Computed values

1. MeSH adsorbed on bare Mo(110), associative (non-dissociative) adsorption at 0.89 nm⁻²: r2SCAN+rVV10 (remark: at best metastable, as a reacted form is lower in r2SCAN+rVV10) net Bader charge of the adsorbate -0.20 e, adsorbate-induced work-function shift, Δφ -0.83 eV
2. the reaction AlF3* → AlF2* + F* on Rh(211): rev-vdW-DF2 (remark: this method missed its lab check) forward barrier Ea,fwd, referenced to the adsorbed reactant 0.73 eV, ETS relative to the gas-phase reactant -0.98 eV